Computed values

## interstitial O near the SiO2/Si0.5Ge0.5(001) interface, with the Si0.5Ge0.5 strained to Si, 0.1 Å into the Si0.5Ge0.5 from interface 1, bonded to 2 Si at charge 0, bonded to 2 Si at charge -2
r2SCAN meta-GGA results
remark: one site in one model; a metastable level in HSE06; its rebonding leaves an atom further out short of a bond; the same calculation in HSE06 missed its lab check
ε(-1/-2) − E_VBM, Si0.5Ge0.5: 0.22 eV